DFT results

Al5W (space group P6322), interstitial C next to a vacancy of Al, vacancy on the 6g Al site by DFT-r2SCAN (remark: not checked against measurements) -> formation energy relative to the most stable C site in the extreme Al-rich limit, where a native defect has zero formation energy 1.11 eV, formation energy relative to the most stable C site in the extreme W-rich limit, where a native defect has zero formation energy 0.58 eV, relative formation energy of C (most stable site = 0) at chemical potentials midway between the two limits 0.85 eV
Al3Zr (space group I4/mmm), interstitial C next to a vacancy of Al, vacancy on the 4d Al site, in a hole beside the vacant site, D023 structure by DFT-PBEsol (remark: not checked against measurements) -> formation energy relative to the most stable C site in the extreme Al-rich limit, where a native defect has zero formation energy 2.11 eV, formation energy relative to the most stable C site in the extreme Zr-rich limit, where a native defect has zero formation energy 1.24 eV, relative formation energy of C (most stable site = 0) at chemical potentials midway between the two limits 1.68 eV